DFT results

compound  space group  method  result
ordered K0.25Na0.75I  No. 221  PBE  hole effective mass mh* harmonically averaged over directions 0.887 m₀; VRH shear modulus G 7.38 GPa; Young's modulus (Voigt–Reuss–Hill average) 18.77 GPa; max. Γ phonon freq. (computed cell) 143.4 1/cm; mixing energy relative to NaI and KI in the Fm-3m structure 26.72 meV atom⁻¹; isotropic Poisson ratio (VRH) 0.272
rock-salt strontium monosulfide  No. 225  r2SCAN  hole effective mass mh* harmonically averaged over directions 0.560 m₀